DFT results

According to r2SCAN meta-GGA, the (10-14) surface of KGdO2 (R-3m) has an ionization potential of 3.87 eV.
At the r2SCAN meta-GGA level, the (010) surface of BiBeB3O7 (Pc) shows an ionization potential of 6.88 eV.
At the r2SCAN+rVV10 level, the AsBiS<sub>3</sub> (010) surface (No. 14) shows an ionization potential of 5.71 eV.
At the r2SCAN meta-GGA level, the AgMoNaO<sub>4</sub> (001) surface (No. 74) shows an ionization potential of 6.05 eV.
According to r2SCAN+rVV10, the F<sub>8</sub>Li<sub>2</sub>Mg<sub>3</sub> (110) surface (No. 96) has an ionization potential of 8.78 eV.
According to r2SCAN+rVV10, the AsIn<sub>2</sub>Sb (010) surface (No. 19) has an ionization potential of 5.09 eV.
At the r2SCAN meta-GGA level, the CdRb<sub>2</sub>S<sub>4</sub>Sn (001) surface (No. 15) shows an ionization potential of 5.21 eV.
According to r2SCAN meta-GGA, the H<sub>5</sub>IrMg<sub>2</sub> (101) surface (No. 129) has an ionization potential of 3.30 eV.
According to r2SCAN meta-GGA, the (100) surface of CsGe (P-43n) has an ionization potential of 2.44 eV.
According to r2SCAN+rVV10, the (0001) surface of Nb(SeO3)F3 (R-3) has an ionization potential of 9.28 eV.
At the r2SCAN meta-GGA level, the AsClLi<sub>6</sub>O<sub>5</sub> (110) surface (No. 216) shows an ionization potential of 6.47 eV.
According to r2SCAN+rVV10, the HfMgN<sub>2</sub> (100) surface (No. 141) has an ionization potential of 4.18 eV.